Calculated properties

r²SCAN gives CuRh2Sr3 in R-3c a volume-normalized absorption cross section of a small nanosphere in water (400–700 nm) of 21 μm²/μm³ and a volume-normalized absorption cross section of a small nanosphere in water (700–1350 nm) of 5.8 μm²/μm³.
r²SCAN predicts that MgCo2Sn4 in R-3m has a volume-normalized absorption cross section of a small nanosphere in water (400–700 nm) of 15 μm²/μm³ and a volume-normalized absorption cross section of a small nanosphere in water (700–1350 nm) of 6.8 μm²/μm³.
r²SCAN predicts that Au3GeSr in P4/nmm has a volume-normalized absorption cross section of a small nanosphere in water (400–700 nm) of 24 μm²/μm³ and a volume-normalized absorption cross section of a small nanosphere in water (700–1350 nm) of 6.3 μm²/μm³.
r²SCAN gives AlGaRh4Sc2 in P4/mmm a volume-normalized absorption cross section of a small nanosphere in water (400–700 nm) of 16 μm²/μm³ and a volume-normalized absorption cross section of a small nanosphere in water (700–1350 nm) of 4.9 μm²/μm³.